Computed values

Within DFT-PBEsol, Ba2SrIn (space group P1) is found to have a DOS near E$_{F}$ (about ±0.4 eV) of 1.344 states/eV per atom.